crystal & space group & functional & result \\
\hline
orthorhombic Cu3VSeS3 & Cmc2_1 & r²SCAN+rVV10 & density 4.43 g/cm³; energy above competing phases -1 meV/atom; cohesive energy 4.32 eV/atom \\
Tm2GaSi3 & Imm2 & DFT (r2SCAN) & density 7.26 g/cm³; energy above competing phases 62 meV/atom; states at Fermi level 0.37 per eV per atom \\